Task: estimate the r2SCAN meta-GGA result for O5 Ta1 V1 (space group No. 62).
Answer: energy above the convex hull 0.0 meV per atom, atomization energy per atom 6.67 eV per atom, volumetric mass density 4.50 g/cc and heat of formation with spin-orbit effects included -2.831 eV per atom